Simulation summary

hexagonal ZnS, -1% uniaxial strain along [0001] / DFT-PBEsol / lowest ω_opt(Γ) (< 0 if imaginary): 67.16 1/cm
cubic antiperovskite K3AuO, at 3 GPa / DFT-PBEsol / lowest ω_opt(Γ) (< 0 if imaginary): 54.29 1/cm